First-principles data

GaN (gallium mononitride), Ge-for-Ga substitution adjacent to a Fe-for-Ga substitution, total magnetic moment 5 μB for q = +1 and 4 μB for q = 0 by DD-r²SCAN → transition level above valence band (+1/0) 2.54 eV, transition level below conduction band (+1/0) 1.15 eV
surface reaction CH3OH* → CH2OH* + H* over Mo(110) in the presence of 2.3 adsorbed acac groups per nm², 1.75 nm² cell, acac: acetylacetonate by harmonic transition-state theory on rev-vdW-DF2 (remark: this method missed its lab check on clean surfaces' barriers; the layer has a lower arrangement that the search missed; the barrier may be too high, as the path starts above the reactants' lowest state; any barrier to entering the layer is left out) → log10 of the reaction probability per collision from the gas (300 °C, if the layer doesn't block it) -5.6
θ-aluminum(III) oxide (C2/m, monoclinic), N-for-O substitution adjacent to a Ga-for-Al substitution, charge 0, spin 1/2, on the Al site with 4 O at a mean 1.77 Å and the O site with 3 Al at a mean 1.79 Å, about C1 symmetry, nucleus: Al with 3 O at 1.75 to 1.79 Å and 1 N at 1.82 Å, 1.82 Å from the atom with the most spin by PBEsol on HSE06 geometries (remark: the isotropic part lacks core polarization) → isotropic ²⁷Al hyperfine coupling a -30.1 MHz, axial ²⁷Al hyperfine coupling b (A∥ = a + 2b) -0.87 MHz
non-crystalline Ga-Zn oxide of metal composition Ga:Zn = 2:1, Ga atom (bonded to 4 O at 1.79 to 1.87 Å) (the lower in coupling of 2 such), pristine structure from quench run 4 by HSE06 on r²SCAN geometries (remark: such values missed their lab check; a learned potential made the glass) → quadrupole coupling C_Q of ⁷¹Ga 12.1 MHz